Within HSE06, substitutional O on the C site adjacent to substitutional Ti on the Si site in 4H-silicon carbide (4H polytype, charge -1, spin 1/2, on the hexagonal site of C and the quasi-cubic site of Si, about Cs symmetry, nucleus: Si with 4 C at 1.85 to 1.89 Å, 2.93 Å from the atom with the most spin, mean of 2 alike) (remark: the isotropic part lacks core polarization) is found to have an A_iso(²⁹Si) of -22.4 MHz and an anisotropic part b of the silicon-29 hyperfine interaction (where A∥ = a + 2b) of -0.82 MHz.

Substitutional vanadium on the Si site in β-silicon nitride (charge -1, spin 1, about Cs symmetry, nucleus: Si with 4 N at 1.69 to 1.75 Å, 3.16 Å from the atom with the most spin, mean of 2 alike) was studied in HSE06 (remark: the isotropic part lacks core polarization), where its A_iso(²⁹Si) equals -11.4 MHz and its anisotropic part b of the silicon-29 hyperfine interaction (where A∥ = a + 2b) equals -0.87 MHz.

Substitutional Ge on the Zr site adjacent to substitutional Si on the Zr site in baddeleyite (zirconium oxide) (charge +1, spin 1/2, about C1 symmetry, nucleus: Si with 4 O at 1.64 to 1.68 Å, part of the defect, 2.84 Å from the atom with the most spin) was studied in DD-PBE0 on HSE06 geometries (remark: the isotropic part lacks core polarization), where its A_iso(²⁹Si) equals 17.8 MHz and its anisotropic part b of the silicon-29 hyperfine interaction (where A∥ = a + 2b) equals 0.69 MHz.

Substitutional Si on the B site adjacent to substitutional Si on the B site in c-boron nitride (charge +1, spin 1/2, about C2v symmetry, nucleus: Si with 4 N at 1.70 to 1.73 Å, part of the defect and with the most spin, mean of 2 alike) was studied in r2SCAN on HSE06 geometries (remark: the isotropic part lacks core polarization), where its A_iso(²⁹Si) equals -66.7 MHz and its anisotropic part b of the silicon-29 hyperfine interaction (where A∥ = a + 2b) equals -23.5 MHz.

Substitutional Si on the Hf site adjacent to substitutional Zr on the Hf site in ferroelectric orthorhombic hafnium dioxide (charge -1, spin 1/2, about C1 symmetry, nucleus: Si with 3 O at 1.68 to 1.71 Å, part of the defect and with the most spin) was studied in HSE06 (remark: the electron may be partly the host's own; the isotropic part lacks core polarization), where its A_iso(²⁹Si) equals -1773 MHz and its anisotropic part b of the silicon-29 hyperfine interaction (where A∥ = a + 2b) equals -58.3 MHz.

Substitutional Mn on the Si site in orthorhombic disilicon dinitride oxide (Cmc2₁, #36) (charge +1, spin 1, about C1 symmetry, nucleus: Si with 1 O at 1.61 Å and 3 N at 1.71 to 1.76 Å, 3.0 Å from the atom with the most spin, mean of 2 alike) was studied in DD-PBE0 on HSE06 geometries (remark: the isotropic part lacks core polarization), where its A_iso(²⁹Si) equals -7.05 MHz and its anisotropic part b of the silicon-29 hyperfine interaction (where A∥ = a + 2b) equals -1.03 MHz.

Within r2SCAN on HSE06 geometries, substitutional P on the Si site adjacent to a Hf-site vacancy in zircon-type hafnium orthosilicate (charge 0, spin 1/2, about C1 symmetry, nucleus: Si with 4 O at 1.61 to 1.70 Å, 1.7 Å from the atom with the most spin) (remark: this charge is never the stable one; the isotropic part lacks core polarization) is found to have an A_iso(²⁹Si) of 33.8 MHz and an anisotropic part b of the silicon-29 hyperfine interaction (where A∥ = a + 2b) of -0.87 MHz.

A Sn substitutional adjacent to a Cu interstitial in diamond cubic silicon (Fd-3m, #227) (charge 0, spin 1/2, about C2v symmetry, nucleus: Si with 4 Si at 2.36 to 2.39 Å and 1 Cu at 2.44 Å, 2.44 Å from the atom with the most spin, mean of 2 alike) was studied in HSE06 (remark: probably depends on the cell's size; the isotropic part lacks core polarization), where its A_iso(²⁹Si) equals -24.2 MHz and its anisotropic part b of the silicon-29 hyperfine interaction (where A∥ = a + 2b) equals 0.39 MHz.

Within HSE06, Ga on Si's site next to Ga on Si's site in zinc-blende SiGe (F-43m) (an ordered alloy, charge -1, spin 1/2, about C2v symmetry, nucleus: Si with 4 Ge at 2.40 Å, 9.92 Å from the atom with the most spin, mean of 2 alike) (remark: the cell is far too small for this state; the isotropic part lacks core polarization) is found to have an A_iso(²⁹Si) of -0.49 MHz and an anisotropic part b of the silicon-29 hyperfine interaction (where A∥ = a + 2b) of -1.89 MHz.

Within DD-PBE0 on HSE06 geometries, Zr on Si's site next to interstitial O in α-quartz SiO2 (P3221) (charge +1, spin 1/2, about C1 symmetry, nucleus: Si with 4 O at 1.60 to 1.62 Å, 3.61 Å from the atom with the most spin) (remark: the isotropic part lacks core polarization) is found to have an A_iso(²⁹Si) of 0.70 MHz and an anisotropic part b of the silicon-29 hyperfine interaction (where A∥ = a + 2b) of -0.30 MHz.

Substitutional Si on the Ga site adjacent to a Ga-site vacancy in zinc-blende gallium(III) phosphide (charge -1, spin 1/2, about C1 symmetry, nucleus: Si with 4 P at 2.22 to 2.30 Å, part of the defect, 4.54 Å from the atom with the most spin) was studied in HSE06 (remark: the isotropic part lacks core polarization), where its A_iso(²⁹Si) equals 2.17 MHz and its anisotropic part b of the silicon-29 hyperfine interaction (where A∥ = a + 2b) equals -0.18 MHz.